Simulation summary

With PET-MAD-S 1.6 (machine-learned potential), we obtain for ZrTa2 (space group I4/mmm, tetragonal) (+3% uniaxial strain along [001], other dimensions held) a lowest optical phonon at the zone centre (negative if imaginary) of 120.9 cm⁻¹. Calculations on ordered Sc0.5In0.5N (space group P4/mmm, tetragonal) with DFT-PBEsol yield a lowest optical phonon at the zone centre (negative if imaginary) of 151.4 cm⁻¹.